Computed values

Within r2SCAN+rVV10, trigonal AsTeI (P-3m1) is found to have a magnetic moment of 0.00 μB/atom.
Within r2SCAN+D4, monoclinic (NS2)(AsF6) (C2/m) is found to have a magnetic moment of 0.00 μB/atom.